First-principles data

Q: What does vdW-DF-cx give for CuCa2GaTe4 [I-42m]?
A: The mean atomic volume is 34.5 Å^3/atom.

Q: What does r²SCAN give for Cs2PdSe2 [Immm]?
A: The harmonic mean of the directional hole effective masses is 1.220 m0.

Q: What does r²SCAN give for Ru3CoNiSi5 [P4mm] (at 8 GPa)?
A: The mean atomic volume is 11.4 Å^3/atom.

Q: What does RPA@PBEsol give for tetragonal FeGa2 [P4/mmm] (remark: not the ground state; doubtful: it includes the strain energy of another functional's geometry)?
A: The heat of formation is -0.18 eV atom⁻¹.

Task: estimate the LDA result for monoclinic ordered AgCNTe0.75S0.25 [Pm] ((001)-plane biaxial strain: +1.5%).
Answer: calculated direct band gap 1.637 eV

Q: What does PBEsol+SOC give for orthorhombic PuRu2Si2 [Fmmm] (remark: not the ground state)?
A: The net magnetic moment μ is 0.00 μ_B/atom.

Q: What does r²SCAN give for trigonal V3FeAl2C2 [P3m1] ((0001)-plane biaxial strain: +1%)?
A: The net magnetic moment μ is 0.23 μ_B/atom.

Task: estimate the HSE06 result for tetragonal Ti2Ru3Ni2Al3 [P4mm] (remark: doubtful: it includes the strain energy of another functional's geometry).
Answer: heat of formation -0.87 eV atom⁻¹